DFT results

A periodically ordered alloy containing 1 O_Ge per 16 Ge lattice sites in germanium (Fd-3m) (charge-neutral Ge15O supercell, space group Imm2, sheared along [11-2] on the (111) plane, all other stresses zero) was studied in r2SCAN (remark: the cell distorts with no load, and only one orientation of that was followed), where its energy increase ΔE relative to the unsheared crystal at 21% shear strain equals 82.7 meV atom⁻¹, its energy increase ΔE relative to the unsheared crystal at 24.5% shear strain equals 105.6 meV atom⁻¹, its energy increase ΔE relative to the unsheared crystal at 28% shear strain equals 128.8 meV atom⁻¹ and its energy increase ΔE relative to the unsheared crystal at 31.5% shear strain equals 151.9 meV atom⁻¹.